Simulation summary

With rev-vdW-DF2, we obtain for the band of the Si-O stretch of O bonded to In and Si (one mode per cell) at the reacting site after the step O-SiMe3* + InMe3 → O-InMe2* + SiMe4 (earlier: SiMe3(NMe2) binds at O-H and loses NMe2 as HNMe2) on α-cristobalite SiO2(101) slab bearing 4.9 single silanols (≡Si-OH) per square nanometer of surface (computational cell 1.6 nm² in area) (remark: such values missed their lab check in r2SCAN+rVV10; the product may have lower forms) a harmonic vibrational frequency of 974 cm-1.